DFT results

Q: What does r²SCAN give for GaWCo$_{2}$ (P4/mmm)?
A: The average Bader volume of Co is 11.8 Å^3, the average Bader volume of W is 14.6 Å^3 and the average Bader volume of Ga is 11.8 Å^3.

Task: estimate the r²SCAN result for BaYGa$_{3}$O$_{7}$ (Cmm2).
Answer: average Bader volume of Ba 24.0 Å^3, average Bader volume of Y 13.3 Å^3, average Bader volume of Ga 8.9 Å^3 and average Bader volume of O 15.5 Å^3

Task: estimate the r²SCAN+U result for Na2LiMnCl6 (P1).
Answer: average Bader volume of Na 9.5 Å^3, average Bader volume of Li 3.9 Å^3, average Bader volume of Mn 9.7 Å^3 and average Bader volume of Cl 31.9 Å^3

Task: estimate the r²SCAN+rVV10 result for C2H12FFeN6O8S2 (C2/c).
Answer: average Bader volume of F 14.7 Å^3

Task: estimate the r²SCAN+rVV10 result for YbSe$_{4}$Cl$_{6}$ (P-1).
Answer: average Bader volume of Yb 14.3 Å^3, average Bader volume of Se 25.5 Å^3 and average Bader volume of Cl 30.3 Å^3

Task: estimate the r²SCAN result for IrTa$_{2}$Hf$_{2}$ (I4/mmm).
Answer: average Bader volume of Hf 14.2 Å^3, average Bader volume of Ta 19.7 Å^3 and average Bader volume of Ir 23.9 Å^3

Q: What does r²SCAN+rVV10 give for C$_{16}$H$_{13}$NO$_{3}$ (P-1)?
A: The average Bader volume of C is 9.4 Å^3, the average Bader volume of H is 6.1 Å^3, the average Bader volume of O is 16.1 Å^3 and the average Bader volume of N is 16.0 Å^3.

Q: What does r²SCAN give for TaMgB$_{4}$ (P6/mmm)?
A: The average Bader volume of Mg is 5.0 Å^3, the average Bader volume of Ta is 11.5 Å^3 and the average Bader volume of B is 9.9 Å^3.